Computed values

O_3≡Si• defect near the SiO2/Si(001) interface (model 3), 3.6 Å into the amorphous SiO2 from interface 2, total charge 0, reaction: Si• + H2O → Si-OH + H
functional: RPBE
remark: one path at one site in one model; the bonds that change differ from those named; the products have a lower arrangement; not checked against measurements
reverse barrier: 0.60 eV

Cu2O (Pn-3m), Cl on O's site next to interstitial H, charge 0, C1 symmetry, local vibrational mode: the 2nd highest of 3
functional: r2SCAN
remark: the structure may be metastable in r2SCAN; may depend on the cell's size and k-points
share of the mode's kinetic energy (on the defect's H): 0.99
angle of the motion from a ⟨110⟩ direction (for the defect's H): 5 degrees

second transition state in the aqueous cleavage of the Ge-Ge bond of GeH3-GeH3 (a cluster model of germanium) by water (helped by H3PO4), 3 further explicit waters, etchant at 1 mol/L, direct path with no adduct; at this point: 2 H transfers
functional: B3LYP-D4/C-PCM
Ge-Ge distance (bond to the leaving group): 6.505 Å
magnitude of the imaginary frequency: 734 cm-1

cubic Al8As7Sb (#216), Au incorporated on the Al sublattice, ordered alloy, 16e, local environment 3As+1Sb, average bond 2.49 Å
functional: DD-RSH-CAM
remark: this charge state isn't settled
distance from the Au atom to its nearest neighbour, As (charge -2): 2.49 Å
displacement of the Au atom from the lattice site (charge -2): 0.41 Å

gaseous BH2N(C(CH3)(NCH3))(CH3), p = 10 Pa, p(N2) = 100 Pa
functional: unimolecular rate theory on r²SCAN-D4//PBE0-D3(BJ)
remark: the same calculation in ωB97M-V missed its lab check on main-group rates; faster routes may be missing
log10 of an upper bound on the total one-step unimolecular decomposition rate in s⁻¹ (100 °C): -20.5
log10 of an upper bound on the total one-step unimolecular decomposition rate in s⁻¹ (200 °C): -12.2
log10 of an upper bound on the total one-step unimolecular decomposition rate in s⁻¹ (300 °C): -6.8
log10 of an upper bound on the total one-step unimolecular decomposition rate in s⁻¹ (400 °C): -3.0

orthorhombic Si2Ti (#63), V in solid solution, element-rich limits at μi = μi(pure element) or where a vacancy formation energy reaches zero, other compounds neglected
functional: RPBE on r²SCAN geometries
remark: not checked against measurements
equilibrium activation energy of diffusion as an interstitial, from its most stable site (Ti-rich): 4.79 eV
equilibrium activation energy of diffusion as an interstitial, from its most stable site (Si-rich): 5.36 eV

gas-phase reaction Ru(C2H5)Cp(CO)2 + Si(OH)(OSiH3)3 → Ru(C2H5)(OH)(CO)2 + Si(OSiH3)3(cyclo[CHCHCHCHCH]), second reactant: a molecular model of a lone silanol; surface modeled: silica
functional: PBE0-D3(BJ)//ωB97X-D3(BJ)
remark: not checked against measurements; another of the model's groups binds in the highest saddle, which may lie too low
transition-state enthalpy at 298 K (relative to the separated reactants, singlet path, step 1 of 2): 149.2 kJ/mol

monolayer NbOCl2 in the NbOI2 structure, +4% strain on the halogen-bridged axis, other lattice vector held, relaxed from a polar initial guess
functional: PBEsol with spin-orbit coupling
remark: not checked against measurements
valence band maximum relative to the vacuum above (at X): -5.849 eV
conduction band minimum relative to the vacuum above (at Y): -5.189 eV

oxygen vacancy near the a-Y2O3/a-SiO2 interface, 1.3 Å from interface 1 in a-SiO2, coordinated by 2 Si and 1 Y
functional: r2SCAN
remark: one site in one model; shallow levels aren't counted; includes a wider rearrangement of the stack
stable charge with the Fermi level at the VBM of amorphous Y2O3: 2 e
stable charge with the Fermi level at the CBM of amorphous Y2O3: 0.00 e

Cu3Sn (Pmmn), D0a structure, axes b < c < a
functional: r2SCAN
Bader charge of Sn (on the site beside 12 Cu): 0.27 e
Bader charge of Cu (on the site beside 8 Cu and 4 Sn): -0.09 e

transition state of the gas-phase abstraction Mo((CH3)3CN)2(N(CH3)2)2 + OH → Mo(CH3C(CH2)(CH3)N)((CH3)3CN)(N(CH3)2)2 + H2O, on the doublet potential energy surface
functional: ωB97X-D3(BJ)
C-H distance (breaking bond): 1.23 Å
C-H Mayer bond order (breaking bond): 0.66
O-H distance (forming bond): 1.29 Å
O-H Mayer bond order (forming bond): 0.41

Ru(0001)-(2×2) with 0.25 ML of O in hcp sites, C atom (bonded to H, 2 C and Ru; one of 5 alike) of intact adsorbed RuCpEt(CO)2, surface coverage 0.99 nm⁻²
functional: PBEsol ΔSCF on r²SCAN+rVV10 geometries
remark: not checked against measurements; at best metastable, as a reacted form is lower
core-level C 1s binding-energy shift (relative to C bonded to H, 2 C and Ru in gaseous RuCpEt(CO)2, after adding the adsorbate-free surface's work function): -0.73 eV

reaction Sc(MeCp)3* + H* → Sc(MeCp)2* + MeCpH* on Al/Sc-terminated Al3Sc(111) precovered with 6.9 H per nm², 2.03 nm² cell, MeCpH: 1-methylcyclopentadiene
functional: optB88-vdW//rev-vdW-DF2
remark: the same calculation in rev-vdW-DF2 missed its lab check on clean surfaces' barriers; the surface itself rearranges; the layer rearranges into a higher form than its reference, and a lower one may exist; the search may have missed a lower arrangement of the layer; the path may rise further; the barrier may be too low, as DFT didn't follow the whole path; only an estimate, as no saddle converged
activation barrier from the separately adsorbed reactants: 1.56 eV

tmeda(ads) → CH3N(CH2)CH2CH2N(CH3)CH3(ads) + H(ads) on the Co/Si-terminated CoSi2(110) surface, tmeda: tetramethylethylenediamine
functional: r²SCAN+rVV10//rev-vdW-DF2
remark: not checked against measurements
reaction energy (each species adsorbed separately): -0.19 eV

4H-CSi, Mg-C pair (Mg_Si–C_i), most favourable atomic arrangement for each defect charge
functional: r2SCAN
remark: not checked against measurements
lowest principal value of the elastic dipole (positive if it expands the crystal) (charge -2, Fermi level at the valence band top): 14.8 eV
middle principal value of the elastic dipole (positive if it expands the crystal) (charge -2, Fermi level at the valence band top): 28.8 eV
highest principal value of the elastic dipole (positive if it expands the crystal) (charge -2, Fermi level at the valence band top): 34.4 eV

α-Al2O3, Ru incorporated on the Al sublattice, charge 0, spin 1/2, about C3 symmetry, nucleus: Al with 6 O at 1.84 to 2.02 Å, 2.67 Å from the atom with the most spin
functional: r²SCAN on HSE06 geometries
remark: the isotropic part lacks core polarization
isotropic ²⁷Al hyperfine coupling a: 2.29 MHz
axial ²⁷Al hyperfine coupling b (A∥ = a + 2b): 0.86 MHz

cubic AsIn (#216), biaxial tension, εxx = εyy, σzz = 0, z ⊥ (110)
functional: RPBE
remark: not checked against measurements
ideal biaxial strength (first peak of the true stress): 7.22 GPa
engineering biaxial strain at the peak stress: 16 %

wurtzite OZn, N-Na pair (N_O–Na_Zn), charge -1, spin 1/2, about C3v symmetry, nucleus: O with 4 Zn at 1.96 to 1.99 Å, 3.29 Å from the atom with the most spin, mean of 6 alike
functional: DD-PBE0 on HSE06 geometries
isotropic ¹⁷O hyperfine coupling a: 1.80 MHz
axial ¹⁷O hyperfine coupling b (A∥ = a + 2b): -0.20 MHz
quadrupole coupling eQVzz/h of ¹⁷O: -0.36 MHz
net spin on the atom (in its Voronoi cell): -0.001 electrons

ZrC (Fm-3m), Mn on Zr's site, rich limits set by the pure elements or spontaneous vacancies, ignoring other compounds
functional: optB86b-vdW on r²SCAN geometries
remark: not checked against measurements
solution energy (Zr-rich, Mn from bulk Mn): 3.06 eV
solution energy (C-rich, Mn from bulk Mn): 1.87 eV

(010) surface of NiSi (indexed in Pnma with b as the shortest axis), initially clean, following adsorption of 28.3 oxygen atoms per nm², surface unit cell of 1.13 nm²
functional: r²SCAN+rVV10
remark: a rebuilt layer, which a real surface needn't reach; r2SCAN+rVV10's magnetism here may be an artefact; the starting surface has a lower form
mean Bader charge before the modification (lifted surface Si bonded to 4 O of the added atoms): 0.48 e
mean Bader charge after the modification (lifted surface Si bonded to 4 O of the added atoms): 3.35 e

MoO2I2 adsorbed on Mo(110) already carrying 3.6 C2H5 adsorbates per square nanometre, 1.12 nm² surface supercell
functional: optB88-vdW//rev-vdW-DF2
remark: the same calculation in rev-vdW-DF2 missed its lab check on clean surfaces
adsorption energy (negative if bound): -5.26 eV

oxygen interstitial defect in a-Ga-Zn-O, Ga/Zn = 2/1, at a site where it rests at charge 0 as a peroxide ion, with O bonded to Ga at 1.90 Å, and O bonded to Zn at 2.05 Å, Zn at 2.08 Å, Ga at 2.19 Å, Fermi level at the conduction band minimum, against ½O2
functional: DD-PBE0
remark: a learned potential made the glass; not checked against measurements, and a related check on crystals missed; a single hole may be bound too weakly; one site in one model; includes a lasting rearrangement of the glass
formation energy (charge -1): -0.69 eV

tetragonal BaO3Ti (#99), Nb incorporated on the Ba sublattice
functional: r²SCAN with HSE06 band edges
remark: the perfect host is probably unstable at 0 K; a lower state may be missing; a further charge may be stable
lowest stable charge: 1 e

the aqueous cleavage of the Ge-O bond of Ge(OH)3-OGe(OH)3 (a cluster model of GeO2) by HF, no further explicit waters, etchant at 1 mol/L, an alternative to the lowest path found, associative path
functional: ωB97M-V/SMD//B3LYP-D4
remark: this method missed its lab check
Gibbs energy barrier at 25 °C (largest rise from the reactants or any minimum reached first): 82.1 kJ/mol